We ran hybrid DFT (HSE06) on WAlO4 (Pmmm) and found that its calculated E_gap is 0.0 eV. We ran DFT (r2SCAN) on Gd2CCl(11-20) (R-3m) (slab thickness = 7.3 Å) and found that its total magnetic moment per atom is 3.8 μ_B/atom. We ran DFT (r2SCAN) on Ta2Al3(100) (Fdd2) (slab thickness = 9.1 Å) and found that its calculated E_gap is 0.0 eV. We ran MACE-MPA-0 (machine-learned potential) on a neutral yttrium antisite on the antimony site (Y(Sb)) in K2YSbS4 (P2/m) (relative to the pure elements, supercell of 32 atoms) and found that its formation energy is -4.8 eV.